DFT results

r2SCAN predicts that NbCoTe2 [P21/c] has a formation energy per atom of -0.38 eV per atom. r2SCAN gives AlPt4Y [P4/mmm] (no spin) a formation energy per atom of -1.13 eV per atom. r²SCAN+U gives FeCr2O6 [P42/mnm] a formation energy per atom of -1.77 eV per atom. r²SCAN+U predicts that TiMn2O4 [P-3m1] has a formation energy per atom of -2.47 eV per atom. In experiments on TiMn2O4 (phase not stated), the formation enthalpy is -1753.1 kJ/mol (298 K). r2SCAN gives InWN3 [Pnma] a formation energy per atom of -0.25 eV per atom. r2SCAN predicts that InBi3O6 [R-3] has a formation energy per atom of -1.37 eV per atom. r²SCAN+rVV10 predicts that Ni3CoScAs4 [P21/m] has a formation energy per atom of -0.50 eV per atom. r²SCAN+rVV10 gives NiZrP [P-6m2] a formation energy per atom of -1.27 eV per atom. PBEsol predicts that MgSi5 [Cmcm] has a formation energy per atom of 0.02 eV per atom. r2SCAN gives MgHfF6 [Fm-3m] a formation energy per atom of -4.00 eV per atom. r2SCAN gives Mn5As4 [Cmc21] a formation energy per atom of -0.42 eV per atom. r2SCAN predicts that MoGa2BaS6 [P63/mcm] has a formation energy per atom of -1.01 eV per atom.